First-principles data

1. F adatom on F-precovered (12.1 per nm²), Si-terminated tetragonal WSi$_2$(112), 1.24 nm² cell: rev-vdW-DF2 (remark: the surface itself rearranges; the layer has a lower arrangement that the search missed; the search may have missed a lower arrangement of the layer; may include a further rebuilding of the surface) shortest F-Si distance (adsorbate F, surface Si) 1.60 Å